DFT results

an optimally tuned hybrid (PBE-based) predicts that Mg2In4Ge2AsP7 in #8 has an optimally tuned αSR of 23.7 % and a quadratic spread of the Wannier function used to tune the functional of 3.31 Å². an optimally tuned hybrid (PBE-based) gives La5NdAl6O18 (lanthanum neodymium aluminum oxide) in #150 an optimally tuned αSR of 28.5 % and a quadratic spread of the Wannier function used to tune the functional of 1.41 Å². an optimally tuned hybrid (PBE-based) gives GaAlSi2As2 in #186 an optimally tuned αSR of 31.8 % and a quadratic spread of the Wannier function used to tune the functional of 2.00 Å². an optimally tuned hybrid (PBE-based) gives Rb2NiAs2 (rubidium nickel arsenide) in #63 an optimally tuned αSR of 9.9 % and a quadratic spread of the Wannier function used to tune the functional of 1.09 Å². an optimally tuned hybrid (PBE-based) predicts that HfSnO4 (hafnium tin oxide) in #65 has an optimally tuned αSR of 26.0 % and a quadratic spread of the Wannier function used to tune the functional of 0.93 Å². an optimally tuned hybrid (PBE-based) predicts that double perovskite Sr2CdTeO6 has an optimally tuned αSR of 25.2 % and a quadratic spread of the Wannier function used to tune the functional of 1.06 Å². an optimally tuned hybrid (PBE-based) predicts that Pd2I3Br in P-1 has an optimally tuned αSR of 35.4 % and a quadratic spread of the Wannier function used to tune the functional of 2.41 Å². an optimally tuned hybrid (PBE-based) predicts that ordered Ga0.75Al0.25N in #8 has an optimally tuned αSR of 26.5 % and a quadratic spread of the Wannier function used to tune the functional of 1.39 Å². an optimally tuned hybrid (PBE-based) predicts that NaSbSe2 in R-3m has an optimally tuned αSR of 22.9 % and a quadratic spread of the Wannier function used to tune the functional of 3.77 Å². an optimally tuned hybrid (PBE-based) gives BaPtH3 (barium platinum hydride) in #15 an optimally tuned αSR of 22.5 % and a quadratic spread of the Wannier function used to tune the functional of 1.71 Å². an optimally tuned hybrid (PBE-based) gives platinum diselenide (PtSe2) in #166 an optimally tuned αSR of 19.5 % and a quadratic spread of the Wannier function used to tune the functional of 2.85 Å². an optimally tuned hybrid (PBE-based) gives NaTlGa2Te3 in C2/m an optimally tuned αSR of 30.5 % and a quadratic spread of the Wannier function used to tune the functional of 5.08 Å². an optimally tuned hybrid (PBE-based) predicts that HgZnTe2 in Ibam has an optimally tuned αSR of 30.4 % and a quadratic spread of the Wannier function used to tune the functional of 3.54 Å². an optimally tuned hybrid (PBE-based) gives TlPbF3 in Pnma an optimally tuned αSR of 34.9 % and a quadratic spread of the Wannier function used to tune the functional of 2.01 Å². an optimally tuned hybrid (PBE-based) gives pirquitasite (silver zinc tin sulfide) in #82 an optimally tuned αSR of 27.1 % and a quadratic spread of the Wannier function used to tune the functional of 2.19 Å². an optimally tuned hybrid (PBE-based) gives KNaCu6S4 (potassium sodium copper sulfide) in #164 an optimally tuned αSR of 28.1 % and a quadratic spread of the Wannier function used to tune the functional of 0.68 Å². an optimally tuned hybrid (PBE-based) predicts that intermetallic LiZrRhSn in #216 has an optimally tuned αSR of 12.5 % and a quadratic spread of the Wannier function used to tune the functional of 5.87 Å². an optimally tuned hybrid (PBE-based) gives PbAl2S4 in Cccm an optimally tuned αSR of 30.3 % and a quadratic spread of the Wannier function used to tune the functional of 3.17 Å². an optimally tuned hybrid (PBE-based) gives Bi3S4Cl in #160 an optimally tuned αSR of 18.0 % and a quadratic spread of the Wannier function used to tune the functional of 3.66 Å². an optimally tuned hybrid (PBE-based) predicts that rhombohedral BaTiO3 in R3m has an optimally tuned αSR of 21.1 % and a quadratic spread of the Wannier function used to tune the functional of 1.60 Å². an optimally tuned hybrid (PBE-based) predicts that CuGa2F7 in C2/c has an optimally tuned αSR of 41.2 % and a quadratic spread of the Wannier function used to tune the functional of 1.06 Å². an optimally tuned hybrid (PBE-based) predicts that ordered ZnSe0.25S0.75 in #215 has an optimally tuned αSR of 30.9 % and a quadratic spread of the Wannier function used to tune the functional of 2.01 Å². an optimally tuned hybrid (PBE-based) gives Ba2SrWO6 in P21/c an optimally tuned αSR of 22.8 % and a quadratic spread of the Wannier function used to tune the functional of 1.46 Å². an optimally tuned hybrid (PBE-based) gives MoN2H2 in #194 an optimally tuned αSR of 12.1 % and a quadratic spread of the Wannier function used to tune the functional of 5.28 Å².